Calculated properties

At the non-spin-polarized r2SCAN+rVV10//rev-vdW-DF2 level, SiH$_{2}$F$_{2}$(a) → SiH$_{2}$F(a) + F(a) on the Mo(110) facet (remark: the same calculation in rev-vdW-DF2 missed its lab check; these minima needn't be the lowest) shows a forward barrier from the local minimum just before the transition state of 0.553 eV and a reverse barrier from the local minimum just after the transition state of 0.534 eV. At the r²SCAN level, the Pt-rich antiphase boundary on (1 1 1) with displacement vector 1/2[1 0 0] in fluorite PtAl2 (remark: not checked against measurements) shows an antiphase boundary energy (at the chemical potential of elemental Al) of 0.585 J/m². At the rev-vdW-DF2 level, subsurface interstitial P under the Si-terminated C54-TiSi2(111) surface (axes a < b < c, 1.5 P atoms/nm², most stable site 2.15 to 4.3 Å deep) (remark: the clean surface is partly reconstructed; metastable, as a structure with a displaced host atom lies over 1 eV lower) shows a vibrational frequency of P in the fixed host (lowest of three modes) of 233 cm⁻¹, a vibrational frequency of P in the fixed host (middle of three modes) of 324 cm⁻¹ and a vibrational frequency of P in the fixed host (highest of three modes) of 375 cm⁻¹. According to GGA-PBEsol, wurtzite ZnO alloyed with Be at 25% of the cation sites ((0001) film, +2% epitaxial strain, one Zn$_{36}$Be$_{12}$O$_{48}$ SQS supercell, single-domain state) (remark: not checked against measurements) has a piezoelectric constant e33 of 1.44 C/m², a piezoelectric constant e31 of -0.39 C/m², a piezoelectric constant e15 of -0.31 C/m² and a piezoelectric constant e31,f of a clamped film of -1.09 C/m². According to optB86b-vdW on r2SCAN geometries, cubic HfC (hafnium(IV) carbide) in Fm$\bar{3}$m has an energy of formation (against diamond) of -1.05 eV per atom. According to RPBE//r2SCAN+rVV10, the reaction Hf(acac)3* + Hacac(g) → Hf(acac)4* + H* (on O) at a top Hf atom (originally bonded to 6 O) on bare monoclinic HfO2(-111) (1.31 nm² cell) (remark: not checked against measurements; a state may be metastable; crowded by its periodic images) has a reaction energy of the ligand's uptake of 0.65 eV. According to scalar-relativistic Hartree-Fock, an isolated neutral Li–K atom pair (lowest-energy state found, zero impact parameter, as a function of c.m. collision energy) (remark: not checked against measurements) has a distance of closest approach (at 1 eV) of 2.354 Å, a distance of closest approach (at 3 eV) of 1.768 Å, a distance of closest approach (at 10 eV) of 1.299 Å, a distance of closest approach (at 30 eV) of 0.983 Å, a distance of closest approach (at 100 eV) of 0.644 Å and a distance of closest approach (at 300 eV) of 0.4192 Å. At the r2SCAN on r2SCAN+rVV10 geometries level, the reaction Al-O + H2S → Al-SH + H-O of one molecule with one Al-O bond in amorphous Al2O3 (at one 1.75 Å bond picked as typical, with the attacked Al bonded to 4 O, and the leaving O to 3 Al at angles of 123° and 132° to the bond) (remark: not checked against measurements; a learned potential made the glass; other bonds change too; the search is unsure in glasses with a metal) shows an energy of the molecule beside the bond before it reacts (relative to the free gas and the empty glass) of 2.76 eV. At the r2SCAN + defect scattering theory level, a $\mathrm{Si_{Al}}$ center in tetragonal Al$_{3}$Ru$_{2}$ in I4/mmm (Wyckoff position 4e (Al)) (remark: not checked against measurements) shows a residual resistivity in the dilute limit (averaged over directions) of 4.72 μΩ cm per at.%, a residual resistivity in the dilute limit (along a) of 2.08 μΩ cm per at.% and a residual resistivity in the dilute limit (along c) of 10.0 μΩ cm per at.%. According to HSE06 on r2SCAN+rVV10 geometries, an SnS-type monolayer of GeSe (at +4% strain along the armchair axis with the other axis held, relaxed from a polar start) (remark: not checked against measurements) has a theoretical band gap of 2.21 eV. At the DLPNO-CCSD(T)/CBS//B3LYP-D4 plus ωB97M-V/SMD solvation level, the cleavage of the Si–O bond by H$_{2}$O$_{2}$ (O–O bond retained) in water for the Si(OH)$_{2}$F-OSiH$_{3}$ cluster model of SiO$_{2}$ (3 additional explicit H₂O, etchant at 1 mol L⁻¹, associative reaction path) (remark: this method missed its lab check) shows a Gibbs energy barrier at 25 °C (largest rise from the reactants or any minimum reached first) of 90.2 kJ/mol and a log10 of the Eyring rate per bond in s⁻¹ (25 °C, 1 mol/L of etchant) of -3.0. According to r2SCAN+rVV10, the reaction Si-N + H2O → Si-OH + H-N of one molecule with one Si-N bond in hydrogenated amorphous silicon carbonitride (a-SiCN:H, 21 at.% H, Si$_{46}$N$_{32}$C$_{26}$H$_{28}$ cell) (at one 1.81 Å bond picked as typical, with the attacked Si bonded to 3 N and 1 C, and the leaving N to 3 Si at angles of 113° and 121° to the bond, at the transition state) (remark: the glass is a bond-switching model; other bonds change too; the highest of 2 saddles) has a Bader charge of the attacked Si of 2.94 e, a Bader charge of the leaving N of -2.01 e, a Bader charge of the molecule's O of -1.39 e and a Bader charge of the transferred H of 0.49 e.